PBEsol predicts that PbCd4S5 (space group I4/mmm, No. 139) has a crystallographic density Dx of 6.473 g/cc, a mean NN distance of 2.680 Å, a unit-cell edge length a of 3.914 Å, a cell length c of 27.37 Å and an average nearest-neighbor distance at the 6-coordinate Cd site of 2.747 Å.
LAK predicts that P2Se3 (space group P2_1/c, No. 14) has a mh* (harmonic average over directions) of 0.849 m_0.